[MS1] Hf3ZrS5Se3 (P3m1), Lu substituting for Hf (site 2 of 3), 1 in 9 (remark: doubtful): calculated maximum bandgap in the neighbourhood of the Fermi energy = 0.498 eV
[DFT-HSE06] Al3Sc5N8 (P4mm, No. 99): calculated maximum bandgap in the neighbourhood of the Fermi energy = 1.285 eV, calculated energy gap between occupied and unoccupied states = 1.285 eV
[CAM-B3LYP] In2GaAl3P6 (P3m1), neutral P vacancy (site 1 of 6), 36-atom cell (remark: doubtful): calculated maximum bandgap in the neighbourhood of the Fermi energy = 0.967 eV, total magnetic moment per cell = 1 μ_B
[HISS] Cd2HgZnS4 (I-4), neutral S interstitial, 32-atom cell: calculated maximum bandgap in the neighbourhood of the Fermi energy = 2.118 eV, calculated energy gap between occupied and unoccupied states = 2.118 eV
[PBEsol0] TiCrAgS4 (P2/m, No. 10): calculated maximum bandgap in the neighbourhood of the Fermi energy = 1.491 eV, calculated energy gap between occupied and unoccupied states = 1.491 eV, max. atomic spin moment ms = 2.921 μ_B
[M06-SX] Zr2Ba2O5 (P4/mmm, No. 123), Sr incorporated on the Ba sublattice (SrBa) (8-fold site), 1 of 8 replaced: calculated maximum bandgap in the neighbourhood of the Fermi energy = 2.945 eV
[optB88-vdW] Al2In2PAs3 (Pmm2, No. 25), Ga incorporated on the In sublattice (GaIn) (next to 4 As), 1 of 8 replaced: calculated maximum bandgap in the neighbourhood of the Fermi energy = 0.655 eV, calculated energy gap between occupied and unoccupied states = 0.655 eV
[DFT-HSE06] zinc-blende MgSe (F-43m), S substituting for Se, 1 in 27: calculated maximum bandgap in the neighbourhood of the Fermi energy = 3.681 eV, calculated energy gap between occupied and unoccupied states = 3.681 eV; vs observed: undoped MgSe (zinc blende, F-43m): band gap = 4.05 eV (300 K)
[DFT-PBEsol] MnCO3 (manganese(II) carbonate) (P2/c, No. 13) (remark: not the ground state): calculated maximum bandgap in the neighbourhood of the Fermi energy = 1.593 eV, calculated energy gap between occupied and unoccupied states = 1.593 eV
[DD-RSH-CAM] cubic BaSnO3 (Pm-3m), Ag substituting for Sn, 1 in 7 (remark: doubtful): calculated maximum bandgap in the neighbourhood of the Fermi energy = 1.193 eV; vs observed: undoped BaSnO3 (perovskite, Pm-3m): band gap = 3.1 eV
[rVV10+U] AlVO4 (aluminium vanadate) (F-43m, No. 216): calculated maximum bandgap in the neighbourhood of the Fermi energy = 3.587 eV, calculated energy gap between occupied and unoccupied states = 3.587 eV
[TASK] GaPt2Zr2Sb (Fdd2, No. 43), Pb incorporated on the Sb sublattice (PbSb), 1 of 4 replaced: calculated maximum bandgap in the neighbourhood of the Fermi energy = 1.323 eV, calculated energy gap between occupied and unoccupied states = 0.000 eV